Calculated properties

MoTaB, thin (001)-oriented layer, about 8 Å thick (on the ordered crystal's own axes), with Re for the outermost Mo / DFT-r2SCAN / DOS near E_F (about ±0.2 eV): 0.607 states/eV per atom